{"compound": "Ag3InP2O8", "space_group": "C2/m", "method": "DFT (r2SCAN)", "density [g/cm^3]": 5.90}
{"compound": "BeSeO3", "space_group": "Pbca", "method": "DFT (r2SCAN)", "volume [Å3/atom]": 12}